Crystal  Symmetry  Case  Functional  Strain energy per atom [meV per atom]  Half-trace of the in-plane stress tensor (compression negative) [GPa]
Y₆AlC₂Pb  P4/mmm  -1% (001) biaxial strain  PET-OMat-S (machine-learned potential)  2.927  -2.040